{"formula": "tetragonal LaSi₂", "sg": "I4/mmm", "xc": "PBEsol+SOC", "density of states within about 0.2 eV of the Fermi energy [states/eV per atom]": 0.490, "average v_F [10⁵ m/s]": 6.433}
{"formula": "tetragonal Al₃Ag", "sg": "I4/mmm", "xc": "r2SCAN", "density of states within about 0.2 eV of the Fermi energy [states/eV per atom]": 0.321, "average v_F [10⁵ m/s]": 13.41, "shear modulus (VRH average) [GPa]": 29.87, "VRH Young's modulus [GPa]": 81.02, "elastic modulus C11 [GPa]": 167.3, "elastic modulus C12 [GPa]": 63.00}
{"formula": "rhombohedral NbHfC", "sg": "R3m", "xc": "r2SCAN", "density of states within about 0.2 eV of the Fermi energy [states/eV per atom]": 0.618, "average v_F [10⁵ m/s]": 4.101, "intraband plasma frequency ω_p (isotropic average) [eV]": 4.618, "free-carrier plasma energy in the ab plane [eV]": 4.291, "ħω_p,c [eV]": 5.210, "product of resistivity and electron mean free path, averaged over directions [10⁻¹⁶ Ω m²]": 10.73}
{"formula": "CsCl-type LiAg", "sg": "Pm-3m", "xc": "r2SCAN", "density of states within about 0.2 eV of the Fermi energy [states/eV per atom]": 0.272, "intraband plasma frequency ω_p (isotropic average) [eV]": 7.719, "product of resistivity and electron mean free path, averaged over directions [10⁻¹⁶ Ω m²]": 9.785}
{"formula": "rhombohedral TaNaAs₂", "sg": "R-3m", "xc": "MS2", "density of states within about 0.2 eV of the Fermi energy [states/eV per atom]": 0.346, "average v_F [10⁵ m/s]": 5.190}
{"formula": "hcp Y", "sg": "P6₃/mmc", "xc": "PBEsol", "remark": "doubtful: the k-mesh, or the interpolation on it, may be too coarse", "density of states within about 0.2 eV of the Fermi energy [states/eV per atom]": 1.942}
{"formula": "tetragonal WAs", "sg": "I4₁md", "xc": "PBEsol", "density of states within about 0.2 eV of the Fermi energy [states/eV per atom]": 0.634, "average v_F [10⁵ m/s]": 4.093, "shear modulus (VRH average) [GPa]": 87.26, "VRH Young's modulus [GPa]": 231.5, "elastic modulus C11 [GPa]": 335.1, "elastic modulus C12 [GPa]": 196.4}
{"formula": "B2 GaCo", "xc": "LDA", "density of states within about 0.2 eV of the Fermi energy [states/eV per atom]": 0.577, "average v_F [10⁵ m/s]": 2.726, "intraband plasma frequency ω_p (isotropic average) [eV]": 4.416, "product of resistivity and electron mean free path, averaged over directions [10⁻¹⁶ Ω m²]": 13.10}
{"formula": "HfZrCN", "sg": "P3m1", "xc": "PBE", "density of states within about 0.2 eV of the Fermi energy [states/eV per atom]": 0.310, "average v_F [10⁵ m/s]": 5.173}
{"formula": "tetragonal ZnCuO₂", "sg": "I-42d", "xc": "PBEsol", "density of states within about 0.2 eV of the Fermi energy [states/eV per atom]": 0.690, "spin polarization P close to the Fermi level [%]": -37.84, "maximum site-projected spin moment [Bohr magnetons]": 0.486}
{"formula": "cubic SnAg₃", "sg": "Pm-3m", "xc": "WC", "remark": "doubtful", "density of states within about 0.2 eV of the Fermi energy [states/eV per atom]": 0.287}
{"formula": "face-centered cubic Ag", "case": "under an applied pressure of 10 GPa", "xc": "r2SCAN", "density of states within about 0.2 eV of the Fermi energy [states/eV per atom]": 0.243, "average v_F [10⁵ m/s]": 15.16, "intraband plasma frequency ω_p (isotropic average) [eV]": 9.664, "product of resistivity and electron mean free path, averaged over directions [10⁻¹⁶ Ω m²]": 8.102, "experiment": "Ag (Fm-3m) at ambient pressure: plasma energy 8.88 eV (Drude fit to reflectance)"}